{"formula": "fcc Cu Σ3(112)[1-10] symmetrical tilt grain boundary with In solute", "case": "one solute per 0.63 nm² of boundary area", "xc": "DFT (r2SCAN)", "remark": "not checked against measurements", "surface segregation energy from a substitutional site in bulk Cu, solute left at its as-cleaved site (negative if bound) [eV]": -0.85}